ferroelectric orthorhombic HfO$_2$, Si$_{Hf}$-Al$_{Hf}$ associate, charge 0, spin 1/2, about C1 symmetry, nucleus: O with 1 Si at 1.67 Å and 2 Hf at 2.22 to 2.33 Å, 2.67 Å from the atom with the most spin; r²SCAN on HSE06 geometries (remark: a lower, rearranged state exists; the electron may be partly the host's own; in a test radical the isotropic part was over 25% off the all-electron value); isotropic ¹⁷O HFCC -2.79 MHz; anisotropic part b of the ¹⁷O hyperfine interaction (A∥ = a$_{iso}$ + 2b) -3.57 MHz
m-ZrO$_2$, Cr$_{Zr}$, charge -2, spin 2, about C1 symmetry, nucleus: O with 1 Cr at 2.12 Å and 3 Zr at 2.14 to 2.25 Å, 2.12 Å from the atom with the most spin; r²SCAN on HSE06 geometries (remark: in a test radical the isotropic part was over 25% off the all-electron value); isotropic ¹⁷O HFCC -0.04 MHz; anisotropic part b of the ¹⁷O hyperfine interaction (A∥ = a$_{iso}$ + 2b) -0.73 MHz